zinc-blende CdS [F-43m], interstitial P
functional: DFT-r2SCAN
binding energy of a single interstitial P atom: -2.80 eV
ΔV on adding one P atom: 27.0 Å³
change in total magnetic moment of the cell on adding one P atom: 1 μ_B

CdAg<sub>2</sub>SiSe<sub>3</sub>S [Cm], Fe<sub>Si</sub>
functional: the study of a defect in HSE06 (with r2SCAN+rVV10's lattice and size correction)
acceptor transition level of the defect above the valence band maximum (HSE06): 0.18 eV
deepest defect level from the nearest band edge (HSE06): 0.18 eV

Sr2La2O5 [Cmce]
functional: DFT-r2SCAN
ε<sub>∞</sub>: 4.23
frequency of the lowest-lying optic mode at the zone centre: 61 cm^-1
ω<sub>max</sub>(Γ) with LO–TO splitting: 553 cm^-1

Ag<sub>7</sub>CuP<sub>8</sub>O<sub>28</sub> [C2]
functional: DFT-r2SCAN
shear modulus μ: 34 GPa
modulus of elasticity: 91 GPa